DFT results

Calculations on Pd substituting for Pt (site 2 of 3) in Pt3NiAl6 in P3m1 (1 in 9) with DFT-PBEsol yield a lattice constant a of 4.157 Å, a lattice constant c of 10.23 Å, a mean distance from the doped site to its 11 nearest neighbours of 2.683 Å and a change in volume per atom of -0.065 %. Calculations on the (100) surface plane of ordered HgSe0.8Te0.2 in I-4m2 (4.4 Å film) with DFT (LDA) yield an electron affinity of 4.3 eV.